{"formula": "Ba3GeO5", "sg": "P-43m", "xc": "DFT-PBEsol", "static dielectric constant": 17}